{"compound": "VCrGe₂O₈", "space_group": "Imm2", "method": "optB88-vdW+U", "remark": "doubtful: it includes the strain energy of another functional's geometry", "energy of mixing from CrGeO4 and VGeO4 in the I41md structure [meV/atom]": 18.17}